PbY8Ta3O21 [C2, no. 5], start: r²SCAN
functional: GW (G₀W₀@r²SCAN)
theoretical band gap: 2.45 eV

La3Bi9O16(NO3)4 [Pmm2, no. 25]
functional: HSE06
theoretical band gap: 2.88 eV

KNaGa2Ti4O12 [P-1, no. 2]
functional: HSE06
theoretical band gap: 4.84 eV

HfSe2I2 [C2/m, no. 12]
functional: HSE06
theoretical band gap: 2.07 eV